According to HSE06, BaTiN2 [I-42d] (at 10 GPa) has a theoretical band gap of 2.8 eV.

At the SCAN level, Pb$_4$SSe$_3$ [R3m] shows a theoretical band gap of 1.0 eV.